First-principles data

## NbVB₂ (Pm, monoclinic)
vdW-DF2 results
remark: doubtful: it includes the strain energy of another functional's geometry
ΔE_mix vs. Cmcm NbB and Cmcm VB: 34.06 meV per atom